First-principles data

According to r2SCAN+rVV10, the band of the C-C stretch of CH3 bonded to C (mixed with the rock of CH3 bonded to C; one mode per cell) at the reacting site before the step O-Ru(EtCp)* + N2H4 → O-Ru(NHNH2)* + EtCpH (earlier: Ru(EtCp)(dmpd) binds at O-H and loses dmpd as Hdmpd; dmpd = 2,4-dimethylpentadienyl) on α-cristobalite SiO2(101) surface with 4.9 single silanol groups per nm² (cell area 1.6 nm²) has a mean bond length ⟨r⟩ of the stretching bonds of 1.524 Å, a longitudinal interatomic force constant (Cartesian IFC) of the bond of 18.4 eV/Å² and a contribution of the assigned motion to the band of 40 %.